DFT results

When W replacing Ti in titanium diboride in P6/mmm is calculated with r²SCAN (remark: not checked against measurements; may not be converged with the cell's size), the E<sub>sol</sub>(W), μ_W = E<sub>bulk</sub>(W), μ_Ti = E<sub>bulk</sub>(Ti) is 2.27 eV.
When P trapped at a vacancy in iridium in Fm-3m (P next to 12 Ir, including the vacancy's formation, P taken from PH3 with release of H2) is calculated with r²SCAN+rVV10 on rescaled r²SCAN geometries (remark: not checked against measurements), the solution energy without ZPE correction is 1.13 eV and the E<sub>sol</sub> incl. r2SCAN ZPE is 0.92 eV.
When one CO2 molecule in amorphous SiOCN with 11 at.% H (Si<sub>40</sub>O<sub>40</sub>N<sub>18</sub>C<sub>10</sub>H<sub>14</sub> model) (at one cell's lowest site, centred 2.66 Å from the nearest atom of the undisturbed glass, closest contact O to H 2.09 Å) is calculated with rev-vdW-DF2 on r²SCAN+rVV10 geometries (remark: not checked against measurements; the glass is a bond-switching model; for the intact gas, which may also react with the glass), the E<sub>sol</sub> (vs. free gas, < 0 if bound) is -0.40 eV.
When Rh replacing Ni in nickel monoaluminide in Pm-3m is calculated with optB86b-vdW on r²SCAN geometries (remark: not checked against measurements), the E<sub>sol</sub>(Rh), μ_Rh = E<sub>bulk</sub>(Rh), μ_Ni = E<sub>bulk</sub>(Ni) is -0.58 eV.
When one He atom in a-SiO<sub>2</sub> with a low mass density (at one cell's lowest site, centred 3.17 Å from the nearest atom of the undisturbed glass, closest contact He to O 3.17 Å) is calculated with r²SCAN+rVV10 (remark: not checked against measurements; the glass is a bond-switching model), the E<sub>sol</sub> (vs. free gas, < 0 if bound) is -0.04 eV and the zero-point correction to the dissolution energy is 0.01 eV.
We ran r²SCAN on W on Ti's site in TiSi2 in Fddd (rich limits set by the pure elements or spontaneous vacancies, ignoring other compounds) (remark: not checked against measurements) and found that its E<sub>sol</sub>(W), Ti-rich, μ_W = E<sub>bulk</sub>(W) is 0.54 eV and its E<sub>sol</sub>(W), Si-rich, μ_W = E<sub>bulk</sub>(W) is -1.04 eV.
When interstitial Cu in amorphous Si<sub>2</sub>N<sub>2</sub>O (charge 0, mean over cells' lowest sites) is calculated with HSE06 on r²SCAN geometries (remark: not checked against measurements; a learned potential made the glass; charge or spin leaves the guest in some cells; the guest binds to a flaw of the glass in some cells), the solution energy with a gas-phase Cu atom as reference is -1.11 eV.
We ran optB86b-vdW on r²SCAN geometries on Pt replacing Ti in titanium nitride in Fm-3m (rich limits set by the pure elements or spontaneous vacancies, ignoring other compounds) (remark: not checked against measurements) and found that its E<sub>sol</sub>(Pt), Ti-rich, μ_Pt = E<sub>bulk</sub>(Pt) is 6.53 eV and its E<sub>sol</sub>(Pt), N-rich, μ_Pt = E<sub>bulk</sub>(Pt) is 4.02 eV.
We ran RPBE on r²SCAN geometries on an interstitial Zn atom in molybdenum disilicide in I4/mmm (remark: not checked against measurements; may not be converged with the cell's size) and found that its E<sub>sol</sub>(Zn) vs. bulk Zn is 4.69 eV.
We ran r²SCAN+rVV10 on r²SCAN geometries on an extra gallium atom in organosilicate glass (SiCOH) in which every Si bears one methyl group (charge 0, mean over cells' lowest sites) (remark: not checked against measurements; the glass is a bond-switching model) and found that its insertion energy relative to bulk Ga is 2.47 eV and its solution energy with a gas-phase Ga atom as reference is -0.56 eV.
We ran HSE06 on r²SCAN geometries on interstitial Zn in amorphous InGaZnO<sub>4</sub> (charge +2, Fermi level at mid-gap, mean over cells' lowest sites) (remark: not checked against measurements; a learned potential made the glass) and found that its solution energy with a gas-phase Zn atom as reference is -4.23 eV.
We ran optB86b-vdW on r²SCAN geometries on Ru replacing Ti in titanium trialuminide in I4/mmm (rich limits set by the pure elements or spontaneous vacancies, ignoring other compounds) (remark: not checked against measurements) and found that its E<sub>sol</sub>(Ru), Ti-rich, μ_Ru = E<sub>bulk</sub>(Ru) is 0.14 eV and its E<sub>sol</sub>(Ru), Al-rich, μ_Ru = E<sub>bulk</sub>(Ru) is -1.47 eV.